We ran r²SCAN on HSE06 geometries on the Ge-C pair (GeAl–CN) in wurtzite aluminum nitride (charge -1, spin 1/2, about Cs symmetry, nucleus: N with 3 Al at 1.86 to 1.87 Å and 1 Ge at 2.05 Å, 2.05 Å from the atom with the most spin) (remark: this charge is never the stable one) and found that its C$_Q$(¹⁴N) is 1.23 MHz and its N↑ − N↓ in the atom's Voronoi cell is 0.126 electrons.